## second transition state for Si-N bond cleavage in the silicon nitride cluster model Si(OH)3-NH2 by H3PO4 in water, 6 further explicit waters, etchant at 1 mol/L, associative path; at this point: Si-N breaks
B3LYP-D4/C-PCM results
Si(central)–N(leaving) bond length: 2.554 Å
imaginary-mode frequency νi (magnitude): 153 cm⁻¹

## the fourth transition state in the aqueous cleavage of the Si-N bond of Si(NHSiH3)(NH2)2-NH2 (a cluster model of silicon nitride) by two HF, 3 further explicit waters, etchant at 1 mol/L, its parts already together, associative path; at this point: H transfer
B3LYP-D4/C-PCM results
Si(central)–N(leaving) bond length: 2.012 Å
imaginary-mode frequency νi (magnitude): 936 cm⁻¹

## sixth transition state in the aqueous cleavage of the Si-N bond of Si(NH2)2F-N(SiH3)2 (a cluster model of silicon nitride) by H3PO4 with H3O⁺, 3 further explicit waters, etchant at 1 mol/L, its parts already together, associative path; at this point: Si-N breaks
B3LYP-D4/C-PCM results
Si(central)–N(leaving) bond length: 2.771 Å
imaginary-mode frequency νi (magnitude): 58 cm⁻¹

## second transition state for cleavage of the Si-N bond in the silicon nitride cluster model Si(NHSiH3)2(NH2)-NH2 by aqueous H2PO4⁻, 3 further explicit waters, etchant at 1 mol/L, associative path; at this point: H transfer
B3LYP-D4/C-PCM results
Si(central)–N(leaving) bond length: 2.062 Å
imaginary-mode frequency νi (magnitude): 862 cm⁻¹

## second transition state in the aqueous cleavage of the Si-N bond of Si(NHSiH3)(NH2)2-NHSiH3 (a cluster model of silicon nitride) by F⁻ with NH4⁺, 3 further explicit waters, etchant at 1 mol/L, its parts already together, associative path; at this point: H transfer
B3LYP-D4/C-PCM results
Si(central)–N(leaving) bond length: 1.929 Å
imaginary-mode frequency νi (magnitude): 1134 cm⁻¹

## second intermediate in the aqueous cleavage of the Si-N bond of Si(OSiH3)2(NH2)-NHSiH3 (a cluster model of silicon oxynitride) by H2F3⁻, 3 further explicit waters, etchant at 1 mol/L, associative path; at this point: adduct
B3LYP-D4/C-PCM results
Si(central)–N(leaving) bond length: 1.827 Å
silicon–fluorine distance in the new bond: 1.723 Å
angle between the newly bound group and the leaving group at the reaction center: 89 °

## transition state 2 along the aqueous HF + H3PO4 pathway cleaving Si-N in Si(NHSiH3)(OH)2-NHSiH3, a cluster representing silicon nitride, 3 further explicit waters, etchant at 1 mol/L, its parts already together, associative path; at this point: Si-N breaks
B3LYP-D4/C-PCM results
Si(central)–N(leaving) bond length: 2.710 Å
imaginary-mode frequency νi (magnitude): 110 cm⁻¹

## second intermediate in the aqueous cleavage of the Si-N bond of Si(NH2)(OH)2-NHSiH3 (a cluster model of silicon nitride) by two HF, 3 further explicit waters, etchant at 1 mol/L, its parts already together, associative path; at this point: adduct
B3LYP-D4/C-PCM results
Si(central)–N(leaving) bond length: 1.969 Å
silicon–fluorine distance in the new bond: 1.646 Å
angle between the newly bound group and the leaving group at the reaction center: 86 °

## TS3 (aq.) of F⁻ etching of the Si-N bond in cluster SiF3-NHSiF3 modelling Si3N4, 3 further explicit waters, etchant at 1 mol/L, associative path; at this point: 3 H transfers
B3LYP-D4/C-PCM results
Si(central)–N(leaving) bond length: 1.910 Å
imaginary-mode frequency νi (magnitude): 545 cm⁻¹

## the third transition state in the aqueous cleavage of the Si-N bond of Si(NHSiH3)2(NH2)-NHSiH3 (a cluster model of silicon nitride) by water (helped by NH3), 3 further explicit waters, etchant at 1 mol/L, associative path; at this point: H transfer
B3LYP-D4/C-PCM results
Si(central)–N(leaving) bond length: 1.951 Å
imaginary-mode frequency νi (magnitude): 748 cm⁻¹

## the first transition state in the aqueous cleavage of the Si-N bond of SiF3-NHSiH3 (a cluster model of silicon nitride) by OH⁻, 1 further explicit water, etchant at 1 mol/L, associative path; at this point: Si-O forms and 2 H transfers
B3LYP-D4/C-PCM results
Si(central)–N(leaving) bond length: 1.658 Å
imaginary-mode frequency νi (magnitude): 67 cm⁻¹
internuclear distance of the nascent Si–O bond: 2.920 Å
angle between the forming bond and the leaving-group bond: 81 °

## first intermediate of aqueous Si-N bond scission by acid hydrolysis with H3O⁺ in SiF3-NHSiH3, a cluster representing silicon nitride, 6 further explicit waters, etchant at 1 mol/L, associative path; at this point: adduct
B3LYP-D4/C-PCM results
Si(central)–N(leaving) bond length: 1.728 Å
silicon–oxygen distance in the new bond: 1.728 Å
angle between the newly bound group and the leaving group at the reaction center: 124 °

## first transition state in the aqueous cleavage of the Si-N bond of SiCl(OH)2-NHSiH3 (a cluster model of nitride with leftover Cl) by OH⁻ with N(CH3)4⁺, 3 further explicit waters, etchant at 1 mol/L, its parts already together, associative path; at this point: Si-O forms and H transfer
B3LYP-D4/C-PCM results
Si(central)–N(leaving) bond length: 1.704 Å
imaginary-mode frequency νi (magnitude): 130 cm⁻¹
internuclear distance of the nascent Si–O bond: 2.666 Å
angle between the forming bond and the leaving-group bond: 82 °

## third transition state in the aqueous cleavage of the Si-N bond of Si(OH)3-NHSi(OH)3 (a cluster model of silicon nitride) by HF2⁻ with NH4⁺, 3 further explicit waters, etchant at 1 mol/L, its parts already together, associative path; at this point: Si-N breaks
B3LYP-D4/C-PCM results
Si(central)–N(leaving) bond length: 2.401 Å
imaginary-mode frequency νi (magnitude): 157 cm⁻¹

## the third transition state in the aqueous cleavage of the Si-N bond of Si(OSiH3)(NH2)2-NHSiH3 (a cluster model of silicon oxynitride) by HF with H3PO4, 3 further explicit waters, etchant at 1 mol/L, its parts already together, associative path; at this point: Si-O forms
B3LYP-D4/C-PCM results
Si(central)–N(leaving) bond length: 1.760 Å
imaginary-mode frequency νi (magnitude): 78 cm⁻¹
internuclear distance of the nascent Si–O bond: 2.816 Å
angle between the forming bond and the leaving-group bond: 85 °

## fifth transition state in the aqueous cleavage of the Si-N bond of Si(NH2)3-NHSiH3 (a cluster model of silicon nitride) by water (helped by H3PO4), 3 further explicit waters, etchant at 1 mol/L, associative path; at this point: Si-N breaks
B3LYP-D4/C-PCM results
Si(central)–N(leaving) bond length: 3.129 Å
imaginary-mode frequency νi (magnitude): 68 cm⁻¹